Task: estimate the PET-OMAD-S (machine-learned potential) result for SbAl7As8 in Pmm2 (remark: without LO-TO splitting).
Answer: top zone-centre optical mode 379 cm⁻¹

Task: estimate the SCAN result for Ag₂PtF₆ in P3̄m1 (remark: without LO-TO splitting).
Answer: top zone-centre optical mode 579 cm⁻¹

Task: estimate the PBEsol result for Sc2RuNi in P4/mmm (remark: without LO-TO splitting).
Answer: top zone-centre optical mode 323 cm⁻¹

Q: What does PBEsol give for hcp Mg (+3% biaxial strain in the (0001) plane, other dimensions held) (remark: without LO-TO splitting)?
A: The top zone-centre optical mode is 240 cm⁻¹.
In experiments on unstrained Mg (hcp, P63/mmc), the highest zone-centre phonon is 7.23 THz (290 K, Γ3+ mode, from force-constant fit to measured phonon data).

Q: What does PET-OMat-S (machine-learned potential) give for TiAg₆Al₅ in Cmmm (remark: without LO-TO splitting)?
A: The top zone-centre optical mode is 256 cm⁻¹.

Q: What does MACE-MPA-0 (machine-learned potential) give for Co₈Pt in I4/mmm (remark: without LO-TO splitting)?
A: The top zone-centre optical mode is 240 cm⁻¹.

Q: What does PET-OMat-S (machine-learned potential) give for MnCN₂ in P6₃/mmc (remark: not the ground state; without LO-TO splitting)?
A: The top zone-centre optical mode is 2108 cm⁻¹.

Q: What does MACE-MPA-0 (machine-learned potential) give for CoPtCuAl₆ in P4mm (remark: without LO-TO splitting)?
A: The top zone-centre optical mode is 357 cm⁻¹.